DFT results

[ωB97M-V//ωB97X-D3(BJ)] gaseous TiI, name: titanium monoiodide (remark: the doublet is spin-contaminated, so the true gap may differ much): electronic energy of the doublet relative to the quartet = 0.38 eV
[r²SCAN+rVV10] H-covered Ge(001)-2×1, neutral Ga atom on Ge's site, slab model with a 1.28 nm² lateral cell: mean length of the Ga atom's bonds to the host (in the sixth atomic layer) = 2.43 Å, mean length of the Ga atom's bonds to the host (in the ninth atomic layer) = 2.43 Å, mean length of the Ga atom's bonds to the host (in the top atomic layer, without that site's H) = 2.42 Å